Calculated properties

| formula | symmetry | system | theory | four-phonon scattering fraction for heat-carrying modes at 100 K from the Boltzmann transport equation with r2SCAN+U [%] | thermal-conductivity-weighted median phonon mean free path Λ50 at 100 K (Boltzmann transport, r2SCAN with Hubbard U) [nm] |
|---|---|---|---|---|---|
| NiAsO3 | P21/c | temperature: 100 | r²SCAN+U | 14.1 | 25.8 |